According to r²SCAN+rVV10, H2 adsorbed on a full inhibitor layer of acetylacetone (enol) (bound by Hacac → C5H7O2* + ½ H2; 2.7 per nm²) on W(110) (clean surface) (slab cell with a surface area of 1.48 nm²) (remark: this method missed its lab check on layers' densities and losses) has a molecular adsorption energy (negative if bound) of -0.05 eV.
At the ωB97M-V//r²SCAN+rVV10 level, MoO2Cl2 adsorbed on a full inhibitor layer of 1,2,4-triazole (bound by triazole + OH* → C2H2N3* + H2O; 3.4 per nm²), less one molecule per cell, on amorphous SiO2 film surface with an areal OH density of 4.1/nm² (slab cell with a surface area of 1.45 nm²) (remark: not checked against measurements; one patch of a glass that a learned potential made; the slab has a lower form) shows a molecular adsorption energy (negative if bound) of -1.15 eV.
At the optB88-vdW//r²SCAN+rVV10 level, tricarbonyl(2,3-dimethylbutadiene)ruthenium adsorbed on a full inhibitor layer of pyridine (bound by pyridine → C5H4N* + ½ H2; 4.7 per nm²), less one molecule per cell, on Cu(111) (clean surface) (slab cell with a surface area of 1.48 nm²) (remark: not checked against measurements) shows a molecular adsorption energy (negative if bound) of -1.08 eV.
According to rev-vdW-DF2//r²SCAN+rVV10, MoOCl4 adsorbed on a full inhibitor layer of (dimethylamino)trimethylsilane (bound by SiMe3(NMe2) → SiC5H14N* + ½ H2; 2.0 per nm²) on Mo(110) (clean surface) (slab cell with a surface area of 1.54 nm²) (remark: not checked against measurements; the inhibitors move aside, over an unknown barrier) has a molecular adsorption energy (negative if bound) of -2.92 eV.